Ba3LaS4 [Cmmm]
functional: r²SCAN+rVV10
E_f: -2.42 eV atom⁻¹

Ra3Mg2Sb4 [C2/m]
functional: r²SCAN+rVV10
E_f: -0.99 eV atom⁻¹

Zr2FeIr9 [P4/mmm]
functional: r2SCAN meta-GGA
E_f: -0.55 eV atom⁻¹

C14H8F6N2 [P21/c]
functional: r²SCAN+rVV10
E_f: -0.42 eV atom⁻¹

TlCu2OsCl8 [P-1]
functional: r²SCAN+U+rVV10
E_f: -0.75 eV atom⁻¹

quaternary Heusler FeCoRuSi
functional: r2SCAN meta-GGA
E_f: -0.42 eV atom⁻¹

C20H6F10N2O2 [P-1]
functional: r²SCAN+rVV10
E_f: -0.56 eV atom⁻¹

Nb4Ir5Al [P4/mmm]
functional: r2SCAN meta-GGA
E_f: -0.70 eV atom⁻¹

Ba7Bi2AsO2 [I4/mmm]
functional: r²SCAN+rVV10
E_f: -1.72 eV atom⁻¹

La4CuZnRh2O12 [P-1]
functional: r²SCAN+U
E_f: -2.49 eV atom⁻¹

LaYBiAs [R3m]
functional: r²SCAN+rVV10
E_f: -1.49 eV atom⁻¹

Yb2CoRuO6 [P-1]
functional: r²SCAN+U
E_f: -2.36 eV atom⁻¹

Co3Sn2 [R-3m]
functional: r2SCAN meta-GGA
E_f: 0.11 eV atom⁻¹
expt.: Co3Sn2 (NiAs type, P63/mmc): formation enthalpy -56.4 kJ/mol, or -0.117 eV/atom (298 K)

BaRhSnGe2 [I4mm]
functional: r2SCAN meta-GGA
E_f: -0.59 eV atom⁻¹

Ga3Sn4 [C2/m]
functional: r2SCAN meta-GGA
E_f: 0.15 eV atom⁻¹

In2Ga2Ge [P4/mbm]
functional: r2SCAN meta-GGA
E_f: 0.17 eV atom⁻¹

Cs5KH6 [C2/m]
functional: r²SCAN+rVV10
E_f: -0.29 eV atom⁻¹

La2ThSe5 [Pnma]
functional: r²SCAN+rVV10
E_f: -2.28 eV atom⁻¹

ScCoGa [P-62m]
functional: r2SCAN meta-GGA
E_f: -0.44 eV atom⁻¹

Sr3Au2Zn2P4 [P-3m1]
functional: r2SCAN meta-GGA
E_f: -0.93 eV atom⁻¹

SrHgAs2O7 [P-1]
functional: r2SCAN meta-GGA
E_f: -1.66 eV atom⁻¹

Ba2GaAl4Ge3 [P-4m2]
functional: r2SCAN meta-GGA
E_f: -0.38 eV atom⁻¹

Ta5Nb4Ir [P4/mmm]
functional: r2SCAN meta-GGA
E_f: -0.14 eV atom⁻¹

Ag3Se2 [Fdd2]
functional: r2SCAN meta-GGA
E_f: -0.05 eV atom⁻¹